First-principles data

Al2SiTe [I-42d, tetragonal], +0.75% [001]/[100] shear strain / HSE06 / computed band gap 1.59 eV
IrN2 [P21/c], +2.4% biaxial strain in the (010) plane / r2SCAN (remark: without LO-TO splitting) / ω_max(Γ) 830 cm^-1
Lu2BiSbO6 [R3, rhombohedral], (0001) biaxial strain, ε = -1% / PBEsol (remark: without LO-TO splitting) / ω_max(Γ) 642 cm^-1
AgB [P-3m1] / r2SCAN / atomic volume 12.9 Å³/atom
ScAl2In3Se6 [Cm, monoclinic] / PBEsol / average distance d_avg from Sc to the 6 nearest atoms 2.696 Å / average distance d_avg from Al to the 6 nearest atoms 2.573 Å
TiNbGaC [P63mc, hexagonal] / SG4 / atomic volume 13.7 Å³/atom
Cs2Ga2BiAsO [Cm, monoclinic] / r2SCAN+rVV10 / atomic volume 28.8 Å³/atom
NbW3 [P4/mmm, tetragonal] / r2SCAN+rVV10 / computed band gap 0.00 eV
CuNbO3 [R-3, rhombohedral] / r2SCAN / electron effective mass 2.50 m_e
RhCo3Al4 [P4/mmm, tetragonal] / PET-OMat-S (machine-learned potential) (remark: without LO-TO splitting) / ω_max(Γ) 399 cm^-1
InGa2AlSb4 [P-42m, tetragonal] / optB88-vdW / bulk elastic modulus 42 GPa
CsY2TlS4 [P-6m2, hexagonal] / rVV10+SOC / lowest q = 0 optical phonon frequency ν_opt (minus sign if imaginary) 38.66 cm^-1
Zr2MoAu [P4/mmm, tetragonal], +0.75% [100]/[001] shear strain / PBEsol (remark: doubtful: differences from other cells or methods may come from unequal k-meshes, smearings or other settings; without LO-TO splitting) / ω_max(Γ) 228 cm^-1
Ru4PtAl5 [P4/mmm, tetragonal] / r2SCAN / atomic volume 13.4 Å³/atom
CaC4O4 [I41/amd, tetragonal] / r2SCAN+D3(BJ) / formation enthalpy -1.28 eV/atom
ZnIn2SnN4 [I-4, tetragonal] / r2SCAN / crystallographic density D_x 6.717 g/cc / ⟨d_NN⟩ 2.086 Å / a-axis lattice constant 4.886 Å / unit-cell parameter c 9.728 Å / average distance from the In site to its 4 nearest neighbors 2.161 Å